Calculated properties

Formula, Symmetry, Functional, Drude plasma frequency [eV], rms electron group velocity at EF [×10⁵ m/s], Figure of merit ρ0λ [×10⁻¹⁶ Ω m²], Minimum plasma energy ħω_p [eV], Largest principal value of ωp [eV], Resistivity scaling figure of merit ρλ for the best axis [×10⁻¹⁶ Ω m²]
Ni2YB2, "C2/c, #15", r2SCAN, 3.44, 3.48, 15.8, 2.58, 4.03, 12.1
Mg2RhGe2, C2/m, r2SCAN, 4.60, 7.39, 18.1, 3.41, 5.79, 11.9
RhZr4Si, "I422, #97", r2SCAN, 2.62, 2.68, 21.2, 1.79, 3.76, 11.4
In4IrEu, "Cmcm, #63", r2SCAN, 3.26, 4.50, 22.3, 2.86, 3.86, 16.5
Fe8VZr3, "R3m, #160", r2SCAN, 2.76, 2.28, 17.6, 2.48, 2.89, 16.0
Sn3GaPd12, "P4/mmm, #123", r2SCAN, 3.19, 3.12, 17.9, 3.10, 3.24, 17.6
Ga4Zn3PdSr2, "P-4m2, #115", r2SCAN, 5.40, 7.10, 12.9, 3.95, 6.00, 10.2
VAgS2, "P63/mmc, #194", r2SCAN, 0.35, 1.78, 904, 0.33, 0.38, 831